ZrAg4, (110)-cut slab, ≈14-Å-thick layer, film plane {210} in the underlying cubic frame, outermost Ag exchanged for Au; DFT-PBEsol; density of states within about 0.2 eV of the Fermi energy: 0.430 states/eV per atom
ordered Cu2ZnSiTe0.5Se3.5 (space group P1); PET-OMAD-S (machine-learned potential); bulk modulus B: 68 GPa
ZrSiC2 (space group P3m1), neutral lithium interstitial defect (Li_i), 36-atom supercell, referenced to the pure elements; r²SCAN+D3(BJ); formation enthalpy: 0.59 eV
Mg3ZrCu4 (space group R-3m), (10-10) surface, 6.4 Å film; DFT (r2SCAN); computed band gap Eg: 0.00 eV